First-principles data

Formula & Space group & Case & Functional & Remark & Defect formation energy [eV] \\
\hline
In3Al3As4Sb2 & Cm & neutral As vacancy (site 2 of 4), 36-atom cell, from the pure elements & DFT-HSE06 & doubtful: it includes the strain energy of another functional's geometry & 3.3 \\
Zr$_{4}$C$_{2}$NO & R$\bar{3}$m, no. 166 & neutral H in an interstitial position (H$_{i}$), 32-atom cell, chemical potentials of the pure elements & OFR2 & doubtful: it includes the strain energy of another functional's geometry & 0.5 \\
V$_{2}$MoGe$_{6}$ & C222, no. 21 & neutral missing vanadium atom (Va$_{V}$), 36-atom cell, chemical potentials of the pure elements & r²SCAN+rVV10 & doubtful: it includes the strain energy of another functional's geometry & 2.0 \\
YAlCO & P6$_{3}$mc, no. 186 & neutral missing O atom (VO), 32-atom cell, chemical potentials of the pure elements & DFT-HSE06 & doubtful: it includes the strain energy of another functional's geometry & 6.3 \\
TiSn$_{2}$ & Fddd, no. 70 & neutral missing Ti atom (VTi), 36-site supercell, μ_Ti at the Ti-rich limit & r²SCAN+SOC & doubtful: it includes the strain energy of another functional's geometry & 1.8 \\
Cd$_{5}$ZnS$_{5}$Te & P3m1, no. 156 & neutral Zn interstitial (Zn$_{i}$), 36-atom cell, chemical potentials of the pure elements & DFT-HSE06 & doubtful: it includes the strain energy of another functional's geometry & 1.8 \\
ordered Cd$_{0.5}$Hg$_{0.5}$Se$_{0.25}$Te$_{0.75}$ & Amm2, no. 38 & neutral Te on the Cd site (TeCd) (next to 2 Se and 2 Te), 32-atom cell, chemical potentials of the pure elements & MACE-MPA-0 (machine-learned potential) & - & 1.8 \\
Y6In2CO & Fm-3m & neutral In-on-Y antisite, 30-atom cell, from the pure elements & DFT-r2SCAN & - & 1.7 \\
PtPbAsO$_{6}$ & P312, no. 149 & neutral Li in an interstitial position (Li$_{i}$), 27-atom cell, chemical potentials of the pure elements & PET-OMat-S (machine-learned potential) & - & -3.5 \\
Mg$_{2}$La$_{3}$Pt$_{2}$AuIn & Amm2, no. 38 & neutral La interstitial (La$_{i}$), 36-atom cell, chemical potentials of the pure elements & DFT-r2SCAN & - & 3.0 \\
ordered In$_{0.5}$Ga$_{0.5}$Se$_{0.75}$Te$_{0.25}$ & - & neutral missing Se atom (VSe) (site 3 of 3) in a sheet, 32-atom cell, chemical potentials of the pure elements & vdW-DF2 & doubtful: it includes the strain energy of another functional's geometry & 1.2 \\
Pd$_{7}$Ag & Fm$\bar{3}$m, no. 225 & neutral He in an interstitial position (He$_{i}$), 32-site supercell, μ_Pd at the Pd-rich limit & DFT-r2SCAN & - & 3.6 \\
Ba$_{2}$AuCu & Pmc2$_{1}$, no. 26 & neutral missing Ba atom (VBa) (next to 4 Au and 3 Cu), 32-atom cell, chemical potentials of the pure elements & DFT (LDA) & doubtful: it includes the strain energy of another functional's geometry & 3.0 \\
Sb$_{3}$Se$_{4}$ & - & neutral missing Se atom (VSe) (6-fold site) in a sheet, 28-site supercell, μ_Sb at the Sb-rich limit & BEEF-vdW & doubtful: it includes the strain energy of another functional's geometry & -1.2 \\
Ge$_{4}$Si$_{11}$C & Pm, no. 6 & neutral missing Si atom (VSi) (site 6 of 11), 32-atom cell, chemical potentials of the pure elements & r²SCAN+D3(BJ) & doubtful: it includes the strain energy of another functional's geometry & 1.7 \\
ordered InAs$_{0.75}$Sb$_{0.25}$ & P1, no. 1 & neutral O in an interstitial position (O$_{i}$), 32-atom cell, chemical potentials of the pure elements & DFT (LDA) & doubtful: it includes the strain energy of another functional's geometry & -1.3 \\